With HSE06 ΔSCF on r2SCAN geometries, we obtain for N on O's site next to Ti on Hf's site in monoclinic HfO2 (P21/c) (charge -1, on the O site with 4 Hf at 2.14 to 2.25 Å, atom: N with 1 Ti at 1.94 Å and 3 Hf at 2.16 to 2.25 Å, part of the defect) (remark: such values missed their lab check) a N 1s XPS chemical shift vs. N on the O site (q = -1) of 0.23 eV.
Calculations on an N atom (in C2H7InNO; bonded to 2 C and In, and to Zn of the surface) of the adsorbed product of the step O-In(NMe2)2* + H2O → O-In(NMe2)(OH)* + HNMe2 (earlier: In(NMe2)3 monomer binds at O-H and loses NMe2 as HNMe2) on hydroxylated wurtzite ZnO(0001) surface with 5.6 OH per nm² in bridge sites (coverage 0.92 per nm²) with PBEsol ΔSCF on r2SCAN+rVV10 geometries (remark: not checked against measurements; the slab has an unscreened polarization field; the product may have lower forms) yield a core-level N 1s binding-energy shift (relative to N bonded to 2 C and In in gaseous In(NMe2)3) of -1.62 eV.
Calculations on an N atom (bonded to 2 C and Zr, and to Si of the surface; one of 3 alike) of intact adsorbed ZrCp(NMe2)3 on pristine (0001) facet of β-phase Si3N4 (coverage 0.67 per nm²) with PBEsol ΔSCF on r2SCAN+rVV10 geometries (remark: not checked against measurements; the surface is metastable, as it has a lower form; partly dissociated, with a bond stretched by over 18%) yield a N 1s CLS relative to gas-phase ZrCp(NMe2)3 reference (N bonded to 2 C and Zr, mean over 3 atoms) of 1.78 eV.
Calculations on an N atom (bonded to 4 Ga at 1.89 to 1.96 Å; 3.4 Å from the defect's centre; 1.6 Å into the GaN from the interface at the Ga face (0001) of GaN) at an N vacancy with added F (charge 0; 0.4 Å into the GaN from the interface at the Ga face (0001) of GaN) in a stack of Al2O3/GaN(0001) interface with r2SCAN ΔSCF on HSE06 geometries (remark: atoms' shifts narrowly missed their lab check; one small model of the interface; the glass has partly ordered) yield a change in the same atom's N 1s binding energy on introducing the defect of 0.28 eV.